Computed values

With HSE06@PBE, we obtain for Rb4SiO4 (space group #2) ([100] axis strained uniaxially by -2%) a computed direct band gap of 4.436 eV.
With r2SCAN meta-GGA, we obtain for Ba2Pt2Au2BiAsSb2 (space group #6) a unit-cell parameter a of 4.875 Å, a cell length b of 4.812 Å, a c-axis length of 10.73 Å, a mass density of 10.47 g/cm3, an average nearest-neighbour interatomic distance of 2.811 Å and a β angle of the conventional unit cell of 90.47 deg.